Simulation summary

At the r2SCAN with HSE06 band edges level, crystalline Ir3Pt on amorphous HfSiO4 with 4.5 O/nm² between them (remark: a learned potential made the glass; doubtful) shows a p-type barrier height of 2.722 eV.
According to r2SCAN+rVV10, tin(101)/1L-PbI2 has an unrelaxed work of separation W_sep of 0.231 J/m2, an interfacial spacing of 3.516 angstrom, a work function Φ of the contact of 4.152 eV and a change in vacuum level upon adsorption of the 2D material of -0.098 eV.